DFT results

orthorhombic ZrAuZn2 [No. 63], 197Au Mössbauer spectrum
functional: r²SCAN
quadrupole splitting (Au): 1.25 mm/s
field gradient Vzz (Au): 11.2 ×10²¹ V/m²
field gradient's asymmetry (Au): 0.59

tetragonal Ti2Co2Au [No. 127], 197Au Mössbauer spectrum
functional: r²SCAN
quadrupole splitting (Au): 3.08 mm/s
field gradient Vzz (Au): 29.0 ×10²¹ V/m²
field gradient's asymmetry (Au): 0.00

orthorhombic NbCo2Ir [No. 63], 193Ir Mössbauer spectrum
functional: r²SCAN
quadrupole splitting (Ir): -1.54 mm/s
field gradient Vzz (Ir): -9.81 ×10²¹ V/m²
field gradient's asymmetry (Ir): 0.32

Ba2RuAuN [P4/mmm], 197Au Mössbauer spectrum
functional: r2SCAN+rVV10
quadrupole splitting (Au): 0.27 mm/s
field gradient Vzz (Au): 2.56 ×10²¹ V/m²
field gradient's asymmetry (Au): 0.00

orthorhombic Mg5Au [No. 63], 197Au Mössbauer spectrum
functional: r²SCAN
quadrupole splitting (Au): 1.73 mm/s
field gradient Vzz (Au): 16.2 ×10²¹ V/m²
field gradient's asymmetry (Au): 0.20

rhombohedral La2IrTe [No. 166], 193Ir Mössbauer spectrum
functional: r2SCAN+rVV10
quadrupole splitting (Ir): -1.42 mm/s
field gradient Vzz (Ir): -9.20 ×10²¹ V/m²
field gradient's asymmetry (Ir): 0.00

orthorhombic La2IrGa3 [No. 69], 193Ir Mössbauer spectrum
functional: r²SCAN
quadrupole splitting (Ir): 6.96 mm/s
field gradient Vzz (Ir): 45.1 ×10²¹ V/m²
field gradient's asymmetry (Ir): 0.02

cubic UCu4Au [No. 216], 197Au Mössbauer spectrum
functional: r²SCAN
quadrupole splitting (Au): -0.24 mm/s
field gradient Vzz (Au): -2.28 ×10²¹ V/m²
field gradient's asymmetry (Au): 0.00

monoclinic Li2Hg2IrO6 [No. 12], 193Ir Mössbauer spectrum
functional: r²SCAN
quadrupole splitting (Ir): 4.43 mm/s
field gradient Vzz (Ir): 28.2 ×10²¹ V/m²
field gradient's asymmetry (Ir): 0.34

tetragonal Fe4Ir2GaSi [No. 115], 193Ir Mössbauer spectrum
functional: r²SCAN
quadrupole splitting (Ir): -0.03 mm/s

ZrNiIrIn [F-43m], 193Ir Mössbauer spectrum
functional: r²SCAN
quadrupole splitting (Ir): 0.15 mm/s
field gradient Vzz (Ir): 1.00 ×10²¹ V/m²
field gradient's asymmetry (Ir): 0.00

Mn2IrGe [P4/mmm], 193Ir Mössbauer spectrum
functional: r²SCAN
quadrupole splitting (Ir): -4.23 mm/s
field gradient Vzz (Ir): -26.9 ×10²¹ V/m²
field gradient's asymmetry (Ir): 0.34

TiCo2Au [P4/mmm], 197Au Mössbauer spectrum
functional: r²SCAN
quadrupole splitting (Au): -0.04 mm/s
field gradient Vzz (Au): -0.41 ×10²¹ V/m²
field gradient's asymmetry (Au): 0.00

rhombohedral Rb5AuSb2 [No. 166], 197Au Mössbauer spectrum
functional: r2SCAN+rVV10
quadrupole splitting (Au): -5.40 mm/s
field gradient Vzz (Au): -50.9 ×10²¹ V/m²
field gradient's asymmetry (Au): 0.00

monoclinic SrAuVTe3 [No. 11], 197Au Mössbauer spectrum
functional: r2SCAN+rVV10
quadrupole splitting (Au): 1.01 mm/s
field gradient Vzz (Au): 8.94 ×10²¹ V/m²
field gradient's asymmetry (Au): 0.62

tetragonal Au2InTe4 [No. 141], 197Au Mössbauer spectrum
functional: r2SCAN+rVV10
quadrupole splitting (Au): 2.21 mm/s
field gradient Vzz (Au): 20.8 ×10²¹ V/m²
field gradient's asymmetry (Au): 0.12

tetragonal NbAgAu [No. 129], 197Au Mössbauer spectrum
functional: r²SCAN
quadrupole splitting (Au): -0.68 mm/s
field gradient Vzz (Au): -6.39 ×10²¹ V/m²
field gradient's asymmetry (Au): 0.00

tetragonal Sc2MgIr4In [No. 123], 193Ir Mössbauer spectrum
functional: r²SCAN
quadrupole splitting (Ir): 0.28 mm/s
field gradient Vzz (Ir): 1.77 ×10²¹ V/m²
field gradient's asymmetry (Ir): 0.35

V3RuIr2 [P4/mmm], 193Ir Mössbauer spectrum
functional: r²SCAN
quadrupole splitting (Ir): 1.51 mm/s
field gradient Vzz (Ir): 9.79 ×10²¹ V/m²
field gradient's asymmetry (Ir): 0.00

Y2RhIrIn4 [Amm2], 193Ir Mössbauer spectrum
functional: r²SCAN
quadrupole splitting (Ir): -1.44 mm/s
field gradient Vzz (Ir): -8.95 ×10²¹ V/m²
field gradient's asymmetry (Ir): 0.50

Ac2Pd2Au [Cmmm], 197Au Mössbauer spectrum
functional: r²SCAN
quadrupole splitting (Au): -3.08 mm/s
field gradient Vzz (Au): -29.0 ×10²¹ V/m²
field gradient's asymmetry (Au): 0.06

monoclinic Ba4AuBi2As2 [No. 12], 197Au Mössbauer spectrum
functional: r2SCAN+rVV10
quadrupole splitting (Au): -6.78 mm/s
field gradient Vzz (Au): -63.9 ×10²¹ V/m²
field gradient's asymmetry (Au): 0.08

MgHfAu2 [P4/mmm], 197Au Mössbauer spectrum
functional: r²SCAN
quadrupole splitting (Au): -0.40 mm/s
field gradient Vzz (Au): -3.74 ×10²¹ V/m²
field gradient's asymmetry (Au): 0.00

CaAuZn2Sn [I4mm], 197Au Mössbauer spectrum
functional: r²SCAN
quadrupole splitting (Au): -0.87 mm/s
field gradient Vzz (Au): -8.16 ×10²¹ V/m²
field gradient's asymmetry (Au): 0.00